Simulation summary

compound	space group	system	theory	work function [eV]	measured
trigonal Ca1 Cu2 K1 Sb2	P-3m1	(0001) surface	r2SCAN+rVV10	1.57	-
rhombohedral Cu6 Pt1	R-3m	(11-20) surface	r2SCAN	4.87	-
rock-salt InAs	Fm-3m	(311) surface	r2SCAN	4.75	InAs (F-43m): work function = 4.55 eV (300 K, photoelectric emission)
orthorhombic Fe3 Pt1	Immm	(012) surface	r2SCAN	4.08	-
tetragonal Be1 Si2 Tc5	I4/mcm	(411) surface	r2SCAN	4.59	-
rhombohedral As4 Sc7 Te3	R-3m	(10-14) surface	PBEsol	3.31	-
AuCu3-type YIn3	Pm-3m	(211) surface	r2SCAN	3.80	-
triclinic Ge1 H2 K2	P-1	(001) surface	r2SCAN	2.15	-
tetragonal Al2 Co4 Mn1 Sc1	P4/mmm	(111) surface	PBEsol	4.23	-
tetragonal Al1 Ru2 Sc4 Zn1	P4/mmm	(111) surface	r2SCAN	3.57	-
monoclinic B9 Cd2 N9	P2/m	(001) surface	r2SCAN	3.66	-
orthorhombic Co2 Fe1 Ni3 Pt3	Imm2	(310) surface	r2SCAN	5.11	-
trigonal S6 Sc1 Ta2	P-31m	(0001) surface	r2SCAN+rVV10	5.39	-
hexagonal Ba1 Be1 Si1	P6_3/mmc	(11-24) surface	r2SCAN	2.79	-
monoclinic Bi1 In1 S2	P2_1/m	(20-1) surface	r2SCAN+rVV10	5.03	-
Na2Pt3Sb	P63/mmc	(0001) surface	r2SCAN	3.37	-
trigonal Ca2 La1 N2	P-3m1	(0001) surface	r2SCAN+rVV10	3.51	-
monoclinic Ir1 Se5 Tb6	C2/m	(131) surface	r2SCAN	3.00	-
α-TiO	C2/m	(010) surface	PBEsol	2.83	TiO (phase not stated): work function = 4.7 eV (photoemission spectroscopy)
tetragonal Ca1 Ir1 Si1	P4/nmm	(001) surface	r2SCAN	2.47	-
trigonal Co1 Ni2 Si6	P-3m1	(10-12) surface, spin-unpolarized	r2SCAN	4.91	-
rhombohedral V1 W4	R-3m	(11-20) surface	r2SCAN	4.82	-
cubic Cu1 Si2	Fm-3m	(210) surface	r2SCAN	4.60	-
tetragonal Co1 Fe1 Ni2	P4_2/mmc	(112) surface	r2SCAN	4.94	-
MgZn2-type ZrRu2	-	(10-10) surface	r2SCAN	3.83	-
monoclinic Pd1 Pt2 Ta1	P2_1/m	(10-1) surface	r2SCAN	4.84	-
orthorhombic B4 Co7 Zn1	Amm2	(010) surface	r2SCAN	5.21	-
MnBe3	Pm-3m	(211) surface	PBEsol	4.72	-
tetragonal Ca3 O4 Y1	I4/mmm	(101) surface	PBEsol	2.58	-
tetragonal P1 Pt1 Ta4	P4/mcc	(110) surface	r2SCAN	4.33	-
W3Mo	Fm-3m	(331) surface	r2SCAN	4.39	-
trigonal Au1 Os8 Sb6 Sn3 Ta9	P31m	(10-10) surface	r2SCAN	4.35	-